{"formula": "Ti", "sg": "P6₃/mmc", "case": "aluminum impurity atoms dissolved", "xc": "RPBE on r2SCAN geometries", "remark": "the same calculation in r2SCAN missed its lab check on differences between solutes", "equilibrium activation energy for diffusion by the vacancy mechanism, relative to its most stable site [eV]": 2.93}